Calculated properties

monoclinic ZrO₂, Ge_Zr-C_O pair, lowest-energy configuration for each charge state
functional: DD-r2SCAN
remark: not checked against measurements
lowest principal value of the elastic dipole (positive if it expands the crystal) (charge +4, Fermi level at the valence band top): -5.5 eV
middle principal value of the elastic dipole (positive if it expands the crystal) (charge +4, Fermi level at the valence band top): 10.4 eV
highest principal value of the elastic dipole (positive if it expands the crystal) (charge +4, Fermi level at the valence band top): 20.3 eV

hafnon (HfSiO₄), P_Si-N_O pair, charge -1, spin 1/2, about C1 symmetry, nucleus: O with 1 Si at 1.61 Å and 2 Hf at 2.17 to 2.18 Å, 2.17 Å from the atom with the most spin
functional: DD-PBE0 on HSE06 geometries
remark: this charge is never the stable one
isotropic ¹⁷O hyperfine coupling a: 7.76 MHz
axial ¹⁷O hyperfine coupling b (A∥ = a + 2b): -1.67 MHz
net spin on the atom (in its Voronoi cell): 0.045 electrons

bare Ge(100) surface with buckled (asymmetric) dimers ordered p(2×2), reaction NH3 → NH2* + H* (dissociative adsorption), lateral cell area of 1.28 nm²
functional: rev-vdW-DF2//r2SCAN+rVV10
remark: r2SCAN+rVV10 missed its lab check on barriers
activation barrier (from the adsorbed state): 1.23 eV
transition-state energy (relative to the separated reactants): 0.23 eV
reverse barrier: 0.72 eV

acid dissociation [Fe(C₂HO₄)(H₂O)₄]⁺ ⇌ [Fe(C₂O₄)(H₂O)₄] + H⁺ in water, ligand, in any protonation state: oxalate
functional: ωB97M-V/C-PCM//B3LYP-D4 with no outer waters and a literature proton hydration energy
remark: the same calculation in ωB97M-V/SMD missed its lab check
pKa at 25 °C: 0.6

amorphous InZnO_x (In/Zn = 1/3), Zn atom (bonded to 4 O at 1.92 to 2.01 Å), melt-quench model no. 7, without defects
functional: DFT-r2SCAN
remark: such values missed their lab check; a learned potential made the glass
quadrupole coupling C_Q of ⁶⁷Zn: 14.4 MHz
field-gradient asymmetry η: 0.88

pristine GaN(101̄0), ordered monolayer of the carboxylic acid C8H8O2 (R-COOH → RCOO* + H*, R = benzyl, H* on a surface anion), areal density 2.43 nm⁻², 2-molecule supercell
functional: rev-vdW-DF2
remark: this kind of calculation missed its lab check; such changes were mostly too negative
change in work function on coating (the step in the vacuum level, with no band bending): -1.26 eV

clean (110) surface of molybdenum, C atom (bonded to H, 2 C and Ru, and to Mo of the surface; C-C 1.43 to 1.50 Å, C-Ru 2.25 Å, C-surface Mo 2.55 Å) of intact adsorbed (benzene)(1,3-cyclohexadiene)ruthenium, coverage 0.89 × 10¹⁴ cm⁻²
functional: PBEsol ΔSCF on r2SCAN+rVV10 geometries
remark: its lab check passed, but had no case like this; partly dissociated, with a bond stretched by over 18%
core-level C 1s binding energy (from the Fermi level, calibrated to one measured line): 284.53 eV

beta-Ga₂O₃, Liᵢ-Ca_Ga pair, charge 0, on the Ga site with 6 O at 1.94 to 2.07 Å, atom: O with 1 Li at 1.79 Å, 2 Ga at 1.83 to 1.95 Å and 1 Ca at 2.23 Å, 1.8 Å from the defect
functional: PBEsol ΔSCF on r2SCAN geometries
remark: such values missed their lab check
core-level O 1s binding-energy shift (relative to the same site in the perfect crystal): -0.27 eV
core-level O 1s binding-energy shift (relative to the mean over O's sites in the perfect crystal): -0.49 eV

acid dissociation [La(C₂H₄NO₂)(H₂O)₈]²⁺ ⇌ [La(C₂H₄NO₂)(OH)(H₂O)₇]⁺ + H⁺ in water, ligand, in any protonation state: glycinate
functional: PBE0-D3(BJ)/SMD//B3LYP-D4 with no outer waters and a literature proton hydration energy
remark: the same calculation in ωB97M-V/SMD missed its lab check; the method's mean absolute error on like measurements is 4.1 log units
pKa at 25 °C: 13.3

monoclinic HfO₂, Hᵢ-Sc_Hf pair, charge +1, spin 1/2, about C1 symmetry, nucleus: Hf with 7 O at 2.05 to 2.21 Å, 2.19 Å from the atom with the most spin
functional: PBEsol on HSE06 geometries
remark: the isotropic part lacks core polarization
isotropic ¹⁷⁷Hf hyperfine coupling a: -12.2 MHz
axial ¹⁷⁷Hf hyperfine coupling b (A∥ = a + 2b): -0.37 MHz

amorphous In-Ga-Zn oxide (In:Ga:Zn = 1:1:4), Zn atom (bonded to 4 O; 1.94 Å from the defect) at an O vacancy (charge +2; the missing O was bonded to 1 In and 2 Zn; nearest metals Zn at 1.9 Å, Zn at 2.2 Å, Zn at 2.6 Å, In at 3.0 Å and In at 3.4 Å)
functional: LAK on r2SCAN geometries
remark: such values missed their lab check; a learned potential made the glass
quadrupole coupling C_Q of ⁶⁷Zn: 45.3 MHz

WS2 (P63/mmc), 2H polytype, in tension along [2-1-10], other stresses relaxed
functional: r2SCAN+rVV10
volume change (at 1% tensile strain): 0.6 %
volume change (at 2.5% tensile strain): 1.5 %
volume change (at 5% tensile strain): 2.9 %
volume change (at 7.5% tensile strain): 4.1 %
volume change (at 10% tensile strain): 5.2 %
volume change (at 12.5% tensile strain): 6.1 %

an O vacancy with added 2 F near the interface of amorphous Al2O3 on monolayer MoS2, 1.5 Å into the amorphous Al2O3 from interface 1
functional: HSE06+D3(BJ)
remark: one site in one model; includes a wider rearrangement of the stack; a lower structure may be missing; not checked against measurements
binding energy (positive if bound) relative to 2 separate atoms of interstitial F 5.2 Å into the amorphous Al2O3 (Fermi level at the VBM of monolayer MoS2): 0.96 eV
binding energy (positive if bound) relative to 2 separate atoms of interstitial F 5.2 Å into the amorphous Al2O3 (Fermi level at mid-gap of monolayer MoS2): 0.96 eV
binding energy (positive if bound) relative to 2 separate atoms of interstitial F 5.2 Å into the amorphous Al2O3 (Fermi level at the CBM of monolayer MoS2): 0.96 eV

a-InGaZnO₄ cooled at a rate of 3 × 10¹² K/s, O atom (bonded to 1 In, 1 Ga and 1 Zn; to 2 In and 1 Ga without the defect; 1.65 Å from the defect) at an O vacancy (charge +2; the missing O was bonded to 2 In and 2 Zn; nearest metals Zn at 2.1 Å, In at 2.2 Å, In at 2.3 Å, Zn at 2.5 Å and Ga at 2.7 Å)
functional: LAK on r2SCAN geometries
remark: such values missed their lab check; a learned potential made the glass; includes a lasting rearrangement of the glass
quadrupole coupling C_Q of ¹⁷O: 5.37 MHz

isolated P adatom on Au(111)
functional: DFT-PBEsol
remark: the same calculation in r2SCAN+rVV10 missed its lab check on barriers
hopping diffusion barrier in the easiest direction: 0.383 eV

gaseous Zn(SH)2, name: bis(sulfanyl)zinc
functional: binary-encounter-Bethe (BEB) theory on Hartree-Fock orbitals with an ωB97M-V threshold
remark: this method missed its lab check
peak total electron-impact ionization cross section: 10.8 Å²

amorphous Ga-Zn oxide (Ga:Zn = 5:1), Ga atom (bonded to 4 O at 1.83 to 1.88 Å), defect-free, quenched sample 5
functional: DFT-r2SCAN
remark: such values missed their lab check; a learned potential made the glass
quadrupole coupling C_Q of ⁷¹Ga: -7.5 MHz
field-gradient asymmetry η: 0.44

Co(CO) adsorbed on the Al(CH₃)-precovered (6.6 nm⁻²), Al/Co-terminated CoAl(110) surface, lateral cell area: 0.91 nm²
functional: r2SCAN+rVV10//rev-vdW-DF2
remark: the same calculation in rev-vdW-DF2 missed its lab check on clean surfaces; the slab's lower magnetic state isn't used
formation energy (against Co(s), CH4(g), H2O(g) and H2(g)): 1.19 eV

Si0.5Ge0.5(100)-(2×1), with one H on each dimer atom, reaction Si-H* + AlCl3 → Si-AlCl2* + HCl (ligand exchange on a hydrogen-ended surface), 1.22 nm² cell
functional: r2SCAN+rVV10
remark: one random arrangement of the alloy
length of the new Al-Si bond in the product: 2.40 Å

amorphous indium gallium zinc oxide with an atomic ratio of In:Ga:Zn = 3:1:1, O atom (bonded to 2 In and 2 Zn; 3.53 Å from the defect) at interstitial H (charge -1; as H on metal; nearest metals In at 1.7 Å, Ga at 2.4 Å, Ga at 2.9 Å, In at 2.9 Å and In at 3.2 Å)
functional: DFT-r2SCAN
remark: not checked against measurements; a learned potential made the glass; usually not the lowest form at this charge; without the cell's charged background, about 0.2 eV higher per unit of positive charge; with the core hole its sign may differ
initial-state O 1s binding-energy shift (relative to its element's mean in the defect-free film): 0.18 eV
initial-state O 1s binding-energy shift (relative to the same atom without the defect): 0.11 eV

H₃O⁺-promoted hydrolysis of the Si–N bond of the Si3N4 model cluster Si(NH₂)₂(OH)-NHSiH₃ in water, microsolvated by 4 extra waters, 1 mol/L etchant, associative route
functional: ωB97M-V/SMD//B3LYP-D4
remark: this method missed its lab check
electronic energy of the third intermediate relative to the separated reactants (adduct): -154.3 kJ/mol
electronic energy of the fourth transition state relative to the separated reactants (Si-O forms): -98.4 kJ/mol
electronic energy of the fourth intermediate relative to the separated reactants (adduct): -118.7 kJ/mol
electronic energy of the fifth transition state relative to the separated reactants (3 H transfers): -85.0 kJ/mol
electronic energy of the fifth intermediate relative to the separated reactants (adduct): -164.9 kJ/mol
electronic energy of the sixth transition state relative to the separated reactants (Si-N breaks): -123.3 kJ/mol

Al(CH₃)₃ on acac-precovered Rh(211) (1.7 acac/nm²), 1.78 nm² cell, acac: acetylacetonate
functional: rev-vdW-DF2
remark: this method missed its lab check on clean surfaces; an adsorbed state may be short-lived; it may split as it lands
adsorption energy (negative if bound): -2.54 eV

MoN(PF₃)* → MoN* + PF₃* on the Mo/N-terminated β-Mo₂N(001) surface
functional: r2SCAN+rVV10//rev-vdW-DF2
remark: the same calculation in rev-vdW-DF2 missed its lab check; a ligand is bound by another atom than usual; no saddle was found on the path
energy of the proposed path's top above the adsorbed reactant: 0.59 eV

α-cristobalite SiO₂(101) with a single-silanol density of 4.9 nm⁻², band of the rock of CH3 bonded to Si (the highest in wavenumber of 3 such; 3 modes per cell) at the reacting site before the step O-SiMe3* + [AlMe2(OiPr)]2 → O-Al2Me3(OiPr)2* + SiMe4 (earlier: SiMe3(NMe2) binds at O-H and loses NMe2 as HNMe2), A_cell = 1.6 nm²
functional: DFT-PBEsol
remark: not checked against measurements
infrared intensity (per cell, field normal to the surface): 37 km/mol